DFT-LDA predicts that a Ge atom occupying a Bi lattice site (Ge_Bi) in Ga2SbBi [P-4m2, #115] (site fraction 1/8) has a calculated HOMO-LUMO gap of 0.000 eV.
GGA-PBEsol predicts that a neutral As monovacancy (V_As) (site 5 of 5) in In6AlAs5Sb2 [P1, #1] (28 atoms/cell) has a calculated HOMO-LUMO gap of 0.000 eV.
HSE predicts that a Nb atom occupying a Ti lattice site (Nb_Ti) (8-fold site) in Cs4Ti3S14 [C2/c, #15] (site fraction 1/6) has a calculated HOMO-LUMO gap of 1.240 eV, a total spin magnetic moment of the cell of 1 Bohr magnetons and a maximum site-projected spin moment of 0.702 Bohr magnetons.
HSE gives a neutral Ge monovacancy (V_Ge) (site 1 of 11) in SnGe15 [Amm2, #38] (32 atoms/cell) a calculated HOMO-LUMO gap of 0.000 eV.
RS-DDH gives a Pb atom occupying an In lattice site (Pb_In) in InGa2N3 [Pmn21, #31] (site fraction 1/4) a calculated HOMO-LUMO gap of 0.000 eV.
HSE predicts that a Bi atom occupying a Te lattice site (Bi_Te) in CdHg3SeTe3 [R3m, #160] (site fraction 1/12) (remark: doubtful) has a calculated HOMO-LUMO gap of 0.000 eV.
AK13 predicts that a B atom occupying a C lattice site (B_C) (site 3 of 3) in Si6C5Ge [C222, #21] (site fraction 1/20) has a calculated HOMO-LUMO gap of 0.000 eV.
AK13 predicts that a Fe atom occupying a Si lattice site (Fe_Si) in orthorhombic barium orthosilicate [Pnma, #62] (site fraction 1/4) has a calculated HOMO-LUMO gap of 0.784 eV.